DFT results

[PBEsol on HSE06 geometries] diamond cubic Si, gold–nitrogen complex (Au(Si)–N(Si)), charge +1, spin 1/2, about C1 symmetry, nucleus: Au with 3 Si at 2.42 to 2.44 Å, part of the defect, 2.42 Å from the atom with the most spin (remark: transition-metal guests' couplings missed their lab check; the orbital term is left out, and may be large): A_iso(¹⁹⁷Au) = -17.2 MHz, dipolar part T of the ¹⁹⁷Au hyperfine coupling (A∥ = a_iso + 2T) = 14.7 MHz